DFT results

Q: What does r2SCAN + T-matrix and Boltzmann transport give for the Pd(C) defect in 4H-SiC (4H, C h-site, charge state 0, isotropic average) (remark: this method missed its lab check; rough, as it's largely extrapolated to long waves)?
A: The κ_L at room temperature with 1 × 10²¹ defects/cm³ is 45.4 W/mK.